## Cr2TiTaN4 (No. 8)
vdW-DF-cx results
net magnetic moment μ: 0.00 μB/atom

## HfZr2VN4 (No. 8), +0.75% [100] uniaxial strain
HISS results
net magnetic moment μ: 0.00 μB/atom

## CoPd5 (No. 155)
rSCAN results
net magnetic moment μ: 0.66 μB/atom

## Mn3Pt7 (C2/m)
r²SCAN results
net magnetic moment μ: 1.35 μB/atom

## FeRh2In (No. 123), UUD spin structure
MS0 results
net magnetic moment μ: 0.40 μB/atom

## Ce2Ag2O2TeS (No. 74)
GGA-PBEsol results
net magnetic moment μ: 0.25 μB/atom

## Mn3Fe2Pt (No. 156)
r²SCAN results
remark: not the ground state
net magnetic moment μ: 2.95 μB/atom

## CrTi2NbN4 (No. 8), UUD spin structure
HSE results
net magnetic moment μ: 0.11 μB/atom

## Ti2Cu (Fd-3m)
TM results
net magnetic moment μ: 0.33 μB/atom

## Zr2OsCo (R-3m)
r²SCAN results
remark: not the ground state
net magnetic moment μ: 0.00 μB/atom

## BaLa2MnS5 (I4/mcm), spins ferromagnetic
SOGGA results
net magnetic moment μ: 0.56 μB/atom

## FeWO4 (No. 2), keeping the CuWO4 lattice
GGA-PBEsol results
net magnetic moment μ: 0.67 μB/atom